Simulation summary

Formula & Case & Theory & Remark & Surface stress component parallel to the 5.23 Å lattice vector (positive = tensile) [N/m] & Surface stress component perpendicular to the 5.23 Å axis (positive in tension) [N/m] & abs. shear surface stress (along the 5.23 Å cell axis) [N/m] \\
\hline
a free-standing (-101) film of 8 cation layers cut from monoclinic (P21/c) ZrO2 & with 1 × (O replaced by 2 Cl) on each face per 35 Å² cell & r²SCAN+rVV10 & not checked against measurements & 1.34 & 0.76 & 0.01 \\